DFT results

We ran r2SCAN on rhombohedral CaBiO<sub>3</sub> (R-3) and found that its DOS at the Fermi level is 0.14 per eV per atom. When tetragonal Zr<sub>5</sub>Te<sub>4</sub> (I4/m) is calculated with r2SCAN, the absorption cross section per unit volume of a small sphere in water from 400 to 700 nm is 20 μm²/μm³ and the absorption cross section per unit volume of a small sphere in water from 700 to 1350 nm is 7.3 μm²/μm³. We ran r2SCAN on PbFCl-type NdSeF and found that its electron effective mass is 0.39 m_e. We ran r²SCAN+U on rhombohedral CrMoF<sub>6</sub> (R-3) and found that its E_above_hull is 0.0 meV/atom and its ρ is 4.23 g/cm3. When tetragonal HfCo<sub>2</sub>Ir (P4/mmm) is calculated with r2SCAN, the hafnium 5d occupation number per atom is 3.2, the E<sub>F</sub>-referenced center of mass of the occupied Hf 5d partial DOS is -3.23 eV, the cobalt 3d occupation number per atom is 7.8, the E<sub>F</sub>-referenced center of mass of the occupied Co 3d partial DOS is -2.09 eV, the iridium 5d occupation number per atom is 8.1 and the E<sub>F</sub>-referenced center of mass of the occupied Ir 5d partial DOS is -3.08 eV. We ran r2SCAN on Ti4C3 (C2/m) and found that its CIELAB lightness L* is 72, its a* value is 0.00, its CIE b* is 1 and its chroma (C*<sub>ab</sub>) is 1. When SrAgAuGa2 (Imm2) is calculated with r2SCAN, the DOS(E<sub>F</sub>) (with SOC) is 0.33 per eV per atom. We ran r²SCAN+rVV10 on monoclinic C<sub>5</sub>H<sub>6</sub>AgNO<sub>3</sub> (P2<sub>1</sub>/c) and found that its elastic stiffness constant C<sub>46</sub> is 0.5 GPa. We ran r²SCAN+rVV10 on rhombohedral NaScGa<sub>2</sub>I<sub>6</sub> (R3) and found that its scandium 3d occupation number per atom is 1.6, its gallium 4s occupation number per atom is 1.9, its band center ε_4s − E<sub>VBM</sub> of occupied Ga states is -3.60 eV, its gallium 4p occupation number per atom is 1.1, its iodine 5p occupation number per atom is 5.3 and its band center ε_5p − E<sub>VBM</sub> of occupied I states is -2.37 eV. We ran r2SCAN on CaSn2O2(PO4)2 (Fddd) and found that its elastic stiffness constant C<sub>11</sub> is 234 GPa, its elastic stiffness constant C<sub>12</sub> is 99.4 GPa, its elastic stiffness constant C<sub>13</sub> is 90.6 GPa, its elastic stiffness constant C<sub>22</sub> is 196 GPa, its elastic stiffness constant C<sub>23</sub> is 70.3 GPa and its elastic stiffness constant C<sub>33</sub> is 190 GPa. We ran r2SCAN on CaLaRhGa (Amm2) and found that its atomic volume is 24.9 Å^3/atom. We ran r2SCAN on tetragonal SrPd<sub>4</sub>In<sub>8</sub> (I4/mmm) and found that its unscreened plasma energy of the conduction electrons is 4.58 eV, its minimum unscreened ħω_p over polarizations is 4.09 eV, its lowest plasmon excitation energy is 12.03 eV, its plasmonic quality factor −ε<sub>1</sub>/ε<sub>2</sub> at 633 nm is 0.45, its solar absorptance α<sub>s</sub> (opaque) is 34 % and its visible light transmittance of a 10 nm film is 22 %. When triclinic KTaSiS<sub>5</sub> (P-1) is calculated with r²SCAN shifted to the HSE06 gap, the refractive index at 589 nm in a direction 14° from the a axis is 2.41, the 589 nm refractive index along an indicatrix axis inclined at 22° to b is 2.52 and the 589 nm refractive index for polarization 42° off the c-axis is 2.73. When IrAuSn2 (P-3m1) is calculated with r2SCAN, the absorption cross section per unit volume of a small sphere in water from 400 to 700 nm is 17 μm²/μm³ and the absorption cross section per unit volume of a small sphere in water from 700 to 1350 nm is 6.1 μm²/μm³. We ran r2SCAN on cubic Nb<sub>6</sub>RuPt (Pm-3) and found that its Re(ε) at 633 nm is -9.1 and its imaginary part of the relative permittivity at 633 nm is 39. When orthorhombic La<sub>2</sub>RhPt<sub>7</sub>P (Amm2) is calculated with r2SCAN, the lanthanum 5d occupation number per atom is 2.0, the E<sub>F</sub>-referenced center of mass of the occupied La 5d partial DOS is -3.23 eV, the lanthanum 4f occupation number per atom is 0.2, the E<sub>F</sub>-referenced center of mass of the occupied La 4f partial DOS is -2.16 eV, the rhodium 4d occupation number per atom is 8.4 and the E<sub>F</sub>-referenced center of mass of the occupied Rh 4d partial DOS is -2.32 eV.